We ran r2SCAN meta-GGA on LiTi6C5O2 [No. 166] and found that its heat of formation is -1.54 eV per atom.
We ran r2SCAN meta-GGA on Cs2Au5In8 [P-3m1] and found that its atomic volume is 29.3 Å³/atom.